Sc5BiTe4 (Immm), (010) surface, 8.8 Å film; EV93; work function Φ: 2.84 eV
tetragonal FeCo₄Al₅(110) slab (No. 123), 8.0 Å film; DFT-PBEsol; work function Φ: 4.87 eV
tetragonal Zr₂Co₂Sn(100) slab (No. 127), 14.2 Å film; DFT-r2SCAN; work function Φ: 3.45 eV
Hf4InC2Sb, (11-20) film, about 8 Å thick (on the ordered crystal's own axes), with As for the outermost Sb; DFT-HSE06; work function Φ: 3.67 eV
orthorhombic ZrSb(010) slab (No. 63), 15.6 Å film; DFT (LDA); work function Φ: 4.78 eV
PdNi, thin film exposing the (001) face, about 9 Å thick ({311} on the underlying cubic axes), with Co for the outermost Pd; DFT-PBEsol; work function Φ: 4.82 eV
TaWMo, (100) film, about 13 Å thick; DFT-PBEsol; work function Φ: 4.28 eV
tetragonal TiTa(001) slab (No. 129), 6.4 Å film; DFT-HSE06; work function Φ: 3.26 eV
orthorhombic Nb₈Fe(010) slab (No. 69), 9.7 Å film; TASK; work function Φ: 3.41 eV
trigonal PdF₃(101̄0) slab (No. 150), 15.6 Å film; DFT-r2SCAN; work function Φ: 8.15 eV
Pd5Au7 (C2/m), (100) surface, 19.3 Å film; mBEEF; work function Φ: 5.26 eV
tetragonal YAu₂Ga₂(100) slab (No. 139), 6.0 Å film; r2SCAN+SOC; work function Φ: 4.03 eV
C40 TiSi2 (P6222), (0001) surface, 10.9 Å film; DFT (LDA); work function Φ: 3.93 eV; vs observed: TiSi2 (Fddd): work function 3.95 eV
orthorhombic Ti₂TaSi₆(001) slab (No. 21), 19.6 Å film; DFT-HSE06; work function Φ: 3.81 eV
tetragonal Zr₂CrZn(110) slab (No. 123), 6.9 Å film; DFT-PBEsol; work function Φ: 4.23 eV
AsSeCl (P63mc), sheet, 3 layers; rVV10 (remark: doubtful); work function Φ: 7.09 eV
Ag7Zn2Ga2 (Imm2), (010) surface, 11.7 Å film; DFT-HSE06 (remark: doubtful); work function Φ: 4.16 eV
AgInSn3 (C2/m), (001) surface, 17.4 Å film; DFT-r2SCAN; work function Φ: 4.14 eV
FeCo5Pd (R3m), (11-20) surface, 5.1 Å film; DFT-r2SCAN; work function Φ: 4.40 eV
rhombohedral Ag₄In(101̄1) slab (No. 166), 7.7 Å film; HSE12s; work function Φ: 3.96 eV
tetragonal VHfTaC₃(110) slab (No. 107), 4.4 Å film; DFT-PBEsol; work function Φ: 3.44 eV
cubic SrCuGe(001) slab (No. 198), 9.7 Å film; DFT-r2SCAN; work function Φ: 3.22 eV
monoclinic WTaAs₃(100) slab (No. 12), 11.0 Å film; r2SCAN+SOC; work function Φ: 4.95 eV
tetragonal Y₂PdAg(110) slab (No. 123), 9.9 Å film; r2SCAN+rVV10; work function Φ: 3.27 eV
cubic LaYRuPd(110) slab (No. 216), 7.4 Å film; vdW-DF3-opt1; work function Φ: 3.53 eV
orthorhombic W₃MoC₄(100) slab (No. 44), 5.8 Å film; MVS; work function Φ: 4.58 eV
orthorhombic MoSi₂(001) slab (No. 62), 12.5 Å film; DFT-PBEsol; work function Φ: 3.81 eV; vs observed: MoSi2 (I4/mmm): work function 4.73 eV
tetragonal SrRhCoAs₂(100) slab (No. 119), 5.9 Å film; DFT-PBEsol; work function Φ: 4.03 eV
tetragonal Zr₂ZnAl(100) slab (No. 139), 6.4 Å film; TASK; work function Φ: 3.36 eV
AuCuIn4 (P4/mmm), (101) surface, 11.1 Å film; WC; work function Φ: 3.96 eV
Ca3RhCu (Pmmn), (001) surface, 6.5 Å film; optB88-vdW; work function Φ: 3.50 eV
hexagonal Ti₃Co₂Al₃(101̄0) slab (No. 189), 5.8 Å film; DFT-r2SCAN; work function Φ: 4.14 eV